{"formula": "ZrSi2N4", "sg": "Pm, monoclinic", "xc": "PET-MAD-S 1.6 (machine-learned potential)", "V/N [Å³ per atom]": 12.2}
{"formula": "delafossite ScCuO2", "sg": "R-3m, rhombohedral", "case": "under 1.5 GPa", "xc": "DFT-LDA", "remark": "doubtful", "mh* (harmonic average over directions) [m_e]": 0.871}
{"formula": "Ga5AsSb4", "sg": "R3m, rhombohedral", "case": "ε_biax = +2% in the (10-10) plane, all other strains zero", "xc": "DFT (PBEsol)", "density of states N(E) averaged over approximately EF ± 0.2 eV [states/eV per atom]": 0.029, "E_strain [meV per atom]": 8.088, "average in-plane stress (σxx + σyy)/2 (tensile > 0) [GPa]": 2.397}
{"formula": "TaNbC (tantalum niobium carbide)", "sg": "P3m1, trigonal", "xc": "DFT (PBEsol)", "density of states N(E) averaged over approximately EF ± 0.2 eV [states/eV per atom]": 0.290, "average Fermi velocity [10⁵ m/s]": 3.518}
{"formula": "Ga2AlP3", "sg": "I-4m2", "case": "-2.4% biaxial strain in the (001) plane", "xc": "DFT (PBE)", "V/N [Å³ per atom]": 20.3}
{"formula": "W4CoP (tungsten cobalt phosphide)", "sg": "P4/mcc, tetragonal", "xc": "MACE-MPA-0 (machine-learned potential)", "formation energy per atom [eV atom⁻¹]": -0.08}
{"formula": "MgZnSSe", "sg": "P3m1", "xc": "DFT (PBEsol)", "electron band mass [m_e]": 0.15}
{"formula": "Ir-Mn-Al compound Ir4Mn3Al", "sg": "Im-3m, cubic", "xc": "DFT (PBEsol)", "bulk modulus B0 [GPa]": 253}
{"formula": "B6N5As", "sg": "Cm, monoclinic", "case": "under 4 GPa", "xc": "PET-MAD-S 1.6 (machine-learned potential)", "V/N [Å³ per atom]": 7.0}
{"formula": "alpha-NaOH", "sg": "Cmcm", "case": "+4.5% biaxial strain in the (001) plane", "xc": "DFT (PBEsol)", "calculated smallest valence-to-conduction band gap at the same k-point [eV]": 2.645}
{"formula": "rock-salt aluminum arsenide", "sg": "Fm-3m, cubic", "xc": "PW91", "density of states N(E) averaged over approximately EF ± 0.2 eV [states/eV per atom]": 0.395, "average Fermi velocity [10⁵ m/s]": 7.452}
{"formula": "gallium nitride", "case": "shear strain of +5.4% between the [0001] and [11-20] directions", "xc": "DFT-LDA", "calculated smallest valence-to-conduction band gap at the same k-point [eV]": 1.570, "lab value": "unstrained GaN (wurtzite, P63mc): band gap = 3.4 eV (at Γ)"}